compound  space group  system  theory  result
In5Te6  C2/m, no. 12  (0 0 1) face  r²SCAN+rVV10  surface energy σ 0.38 J m-2
MoNi4  I4/m, no. 87  -  DFT-r2SCAN  density ρ 9.72 g/cm3; signed distance to the hull of all other phases (positive above) 6 meV/atom; cohesive energy Ec 4.87 eV atom⁻¹; total density of states (TDOS) at EF 1.06 per eV per atom
Ti3ZnO  Pm-3m, no. 221  -  DFT-r2SCAN  largest atomic magnetic moment 0.38 Bohr magnetons; net magnetization 0.00 T; magnitude of the spin polarization at the Fermi level 0.00 %; energy of the lowest non-ferromagnetic order relative to the ferromagnetic state -9 meV per magnetic atom
SrMg2As2  P-3m1, no. 164  (20-21) face  DFT-r2SCAN  surface energy σ 0.75 J m-2
2H-MoSe2  -  -  r²SCAN+rVV10  V/N 20.9 Å³ per atom
PdGe2  Pnnm, no. 58  -  DFT-r2SCAN  rigidity modulus 47 GPa; Young's modulus 125 GPa
ordered Cd0.5Zn0.5Te  I-42d, no. 122  -  derived from AMSET without the carriers' screening of phonons (r²SCAN's bands fitted to HSE06's, with spin-orbit coupling), and from the phonons' Boltzmann equation (r²SCAN+rVV10)  maximum p-type thermoelectric figure of merit at 900 K (κL scaled from 300 K) 0.691
KHg2Cl5  P21/m, no. 11  -  r²SCAN, of the electrons alone, at long wavelengths  double refraction 0.133; n 1.844